Simulation summary

With PBEsol, we obtain for a neutral Zr antisite on the Al site (ZrAl) in trigonal ZrRuAl (P31m) (supercell of 27 atoms) an electronic DOS in a window of about ±0.4 eV centered on the Fermi energy of 0.664 states/eV per atom.
With PBEsol, we obtain for a neutral vacancy on the Si sublattice (VSi) in clinohedrite (CaH2ZnSiO5) (supercell of 40 atoms) a calculated E_LUMO − E_HOMO of 1.035 eV.
Calculations on monoclinic Ca4MnHgO6 (C2/m) with r2SCAN (remark: doubtful: the cell and its end members may not have kept one structure) yield a mixing energy relative to Ca2HgO3 and Ca2MnO3 in the Immm structure of -8.769 meV per atom.
With HSE06, we obtain for Zr5MnSb2 (I4/mcm) a calculated electronic band gap of 0.0 eV.
Calculations on the monoclinic Tl2HSBr(100) surface (P2_1/m) (6.0 Å thick) with r2SCAN+rVV10+SOC yield an E_vac − E_CBM of 2.8 eV.
Calculations on the orthorhombic CrIr(100) surface (Cmmm) (8.6 Å thick) with r2SCAN+rVV10 (remark: doubtful: the run may have ended in a false, metastable or unconverged electronic or spin state) yield an electronic DOS in a window of about ±0.2 eV centered on the Fermi energy of 1.077 states/eV per atom, a spin polarisation in the vicinity of the Fermi level of 39.38 % and a highest spin magnetic moment among all atomic sites of 3.709 μ_B.
With optB88-vdW, we obtain for a substitutional Si impurity at the Ga site (SiGa) in monoclinic gallium diiodide (C2/m) (1 out of 8) (remark: doubtful: it includes the strain energy of another functional's geometry) a substitutional energy of 1.3 eV.
Calculations on rhombohedral Ta2RuNiSi2 (R3m) with MACE-MPA-0 (machine-learned potential) (remark: without LO-TO splitting) yield a highest-frequency Γ mode without LO–TO splitting of 320 cm⁻¹.
Calculations on triclinic Hf5ZrC3O2 (P1) with r2SCAN yield a mass per unit volume of 11.96 g/cm^3, an average nearest-neighbour interatomic distance of 2.247 Å, a lattice parameter a of 5.615 Å, a b-axis lattice constant of 5.640 Å, a cell length c of 5.652 Å and a mean Zr–neighbor distance (5 nearest neighbors) of 2.322 Å.
With HISS, we obtain for cubic neptunium antimonide (Fm-3m) a calculated electronic band gap of 0.0 eV.
Calculations on the (10-11) surface of Pd2AuSn4 (R-3m) (11.2 Å film) with r2SCAN+SOC yield a workfunction of 4.4 eV.
With HSE06, we obtain for a neutral vacancy on the O sublattice (VO) (next to 1 Si) in monoclinic Zn2Si3O8 (C2/m) (supercell of 39 atoms) a displacement d_max of the most displaced host atom of 0.462 Å.